DFT results

[rev-vdW-DF2] Pd2Cr3, (110) surface slab, thickness ≈ 8 Å: work function = 5.04 eV
[DFT (LDA)] VCu2 [P6/mmm], (10-10) surface, 10.7 Å film: work function = 5.33 eV
[DFT-HSE06] PdHf2H2 [#139], (101) slab, 12.2 Å thick film: work function = 3.66 eV
[DFT-PBEsol] bcc Fe [Im-3m], (110) surface, 9.9 Å film: work function = 4.97 eV; vs experimental value: work function = 5.05 eV (bcc, single crystal, (110) face)
[BEEF-vdW] ZnAgHf, (11-20) surface slab, thickness ~9 Å, Mg replacing the outermost Ag atoms: work function = 4.51 eV
[DFT-PBEsol] LaNiAs2 [P4/nmm], (100) surface, 4.0 Å film: work function = 4.28 eV
[optB88-vdW] In3ZrHf2, (010) surface slab, ~13 Å thick ({110} of the parent tetragonal lattice), outermost In replaced by Cd: work function = 4.01 eV
[DFT-r2SCAN] NiTaHf2 [#123], (110) slab, 6.6 Å thick film: work function = 4.09 eV
[r²SCAN+rVV10] Sn4Ru [#68], (110) slab, 11.0 Å thick film: work function = 4.39 eV
[r²SCAN+D3(BJ)-ATM] ZnSr2GeN [#11], (010) slab, 5.6 Å thick film: work function = 2.61 eV
[r²SCAN+SOC] Nb4B2SnAs [#187], (11-20) slab, 6.6 Å thick film: work function = 4.02 eV
[BEEF-vdW] AuRh2Y4 [#166], (10-11) slab, 12.4 Å thick film: work function = 3.16 eV